First-principles data

Task: estimate the HSE result for neutral P on the Ga site (P_Ga) (site 1 of 4) in Ga6PAs5 (R3, no. 146) (supercell size: 24 atoms, reference: pure elements) (remark: doubtful: it includes the strain energy of another functional's geometry).
Answer: defect formation energy 3.0 eV

Task: estimate the MGGAC result for the (110) surface of Pt5Al (P4/mmm) (9.8 Å film).
Answer: density of states within about 0.2 eV of the Fermi level 0.858 states/eV per atom